Computed values

Q: What does B3PW91 give for CrGaNb₂O₈ in No. 12?
A: The magnetization M is 0.25 μB/atom.

Q: What does PBEsol give for HfTaMn2 in P4/mmm (remark: doubtful: it relaxed to a cell whose proportions differ from the given one's by over 8%)?
A: The magnetization M is 0.09 μB/atom.